Computed values

formula	symmetry	case	functional	remark	result
CuAu-I Ga$_{0.5}$Al$_{0.5}$As	-	C-for-As substitution (C$_{As}$), growth conditions giving the lowest defect formation energy	r2SCAN with HSE06 band edges	-	formation energy with Fermi level in mid gap 1.25 eV
F$_6$LiSb	R$\bar{3}$	H in an interstitial position (H$_{i}$)	r2SCAN with HSE06 band edges	-	unpaired electrons (charge +1) 0.00; unpaired electrons (charge 0) 1; unpaired electrons (charge -1) 0.00
MgMnV(PO4)2F2	P-1	-	r²SCAN	-	nearest neighbours (P–O) 1.51 Å; nearest neighbours (V–O) 1.93 Å; nearest neighbours (Mn–O) 1.96 Å; nearest neighbours (Mg–F) 1.99 Å
BeMgP$_4$Sn$_2$	I$\bar{4}$	Sb-for-Sn substitution (Sb$_{Sn}$), 2b lattice site, (x, y, z) = (0, 0, 0.5), growth limit where this defect forms most easily	r2SCAN with HSE06 band edges	-	formation energy with Fermi level at valence band top (charge +1) 0.12 eV; formation energy with Fermi level at valence band top (charge 0) 1.62 eV; formation energy with Fermi level at valence band top (charge -1) 3.74 eV; formation energy with Fermi level at valence band top (charge -2) 5.54 eV; formation energy with Fermi level at valence band top (charge -3) 7.63 eV
Hf$_3$Si (110) surface	Pm$\bar{3}$m	terminated by half a plane of HfSi, with 2 Hf beneath	r²SCAN	-	surface energy 1.9 J/m²
HfSiO4	I41/amd	F on O's site next to interstitial H	r²SCAN	the host may rearrange around F_O–H_i(-2)	transition level above valence band (0/-2) 5.48 eV
Mg3Te2Se	Cc	(010) surface, ending in Mg over MgTeSe, from the bulk band edges	HSE06	-	electron affinity 3.1 eV
baddeleyite-type NbON	P21/c	N vacancy, in equilibrium with the phases into which the crystal would decompose	r2SCAN with HSE06 band edges	further charges may be stable	formation energy with Fermi level in mid gap -0.14 eV